Computed values

According to r2SCAN meta-GGA, monoclinic Sr₄PdAg (C2/c) has a first-neighbor distance r(Sr–Pd) of 3.12 Å and a first-neighbor distance r(Sr–Ag) of 3.27 Å.
According to r2SCAN meta-GGA, tetragonal Rh₂ZnGa (P4/mmm) has a Bader volume averaged over Rh sites of 16.1 Å³, a Bader volume averaged over Zn sites of 10.2 Å³ and a Bader volume averaged over Ga sites of 10.9 Å³.
At the r2SCAN+U level, monoclinic FrUI₆ (C2) shows a first-neighbor distance r(U–I) of 2.93 Å and a first-neighbor distance r(Fr–I) of 3.92 Å.
At the r2SCAN+rVV10 shifted to the HSE06 gap level, monoclinic PbCd₂Br₆ (C2/m) shows a real part of the refractive index at 589 nm with the electric field 33° off the a axis of 2.10, a refractive index along the b axis at 589 nm of 2.15 and a n(589 nm) at 42° from c of 2.19.
According to r2SCAN+rVV10, tetragonal silver telluride (P42₁2) has a first-neighbor distance r(Ag–Te) of 2.72 Å.
At the r2SCAN meta-GGA level, TaPtCu (P-6m2) shows a reflectivity at 450 nm of 54 %, a reflectivity at 550 nm of 52 %, a reflectivity at 633 nm of 48 % and a reflectivity at 650 nm of 48 %.
According to r2SCAN shifted to the HSE06 gap, trigonal NaLiOsCl₆ (P3̄1c) has a refractive index at 589 nm (E ⊥ c) of 2.11 and a refractive index along the c axis at 589 nm of 2.00.
According to r2SCAN+U+rVV10, triclinic Co(PF₆)₂ (P1̄) has an energy above hull (E_hull) of 16 meV per atom and a ρ of 3.53 g/cc.
At the r2SCAN meta-GGA level, orthorhombic CsTaWO₆ (Imma) shows an E_f of -2.73 eV per atom.
At the r2SCAN+rVV10 level, monoclinic C₁₄H₄₂CdN₄O₁₆ (C2) shows a 2p orbital population per C atom (occupied states) of 2.6, a band center ε_2p − E_VBM of occupied C states of -4.88 eV, a 2p orbital population per O atom (occupied states) of 4.9 and a band center ε_2p − E_VBM of occupied O states of -3.56 eV.
At the r2SCAN meta-GGA level, orthorhombic Bi₃InO₇ (C222₁) shows a V_zz(In) of 7.70 ×10²¹ V/m², an asymmetry parameter of the electric field gradient at In of 0.63, an abs(C_Q) for In of 144 MHz and a highest-frequency In NQR line of 23.2 MHz.
At the r2SCAN meta-GGA level, orthorhombic MnFe₁₄Ga (Cmmm) shows a theoretical bandgap of 0.00 eV.
According to r2SCAN meta-GGA, cubic HfVIrAl (F4̄3m) has a first-neighbor distance r(Hf–Ir) of 2.74 Å, a first-neighbor distance r(Hf–V) of 2.74 Å and a first-neighbor distance r(V–Al) of 2.74 Å.
According to r2SCAN meta-GGA, hexagonal TaVB₄ (P6/mmm) has a Ta-5d N(E_F) per eV per Ta atom of 0.47, a V-3d N(E_F) per eV per V atom of 1.22 and a B-2p N(E_F) per eV per B atom of 0.096.
According to r2SCAN meta-GGA, tetragonal Pt₅ZnP (P4/mmm) has a g(E_F) of 0.40 per eV per atom.
According to r2SCAN meta-GGA, Ta14NbAl (Cmmm) (remark: metallic, and in good metals electrons carry most of the heat) has a ratio of bulk to shear moduli (K/G) of 3.33, a longitudinal elastic wave velocity (v_l) of 4.21 km s⁻¹, a transverse sound velocity of 1.95 km s⁻¹, a mean sound speed of 2.19 km s⁻¹, a Debye temperature of 250 K and a minimum phonon thermal conductivity of 0.66 W/m-K.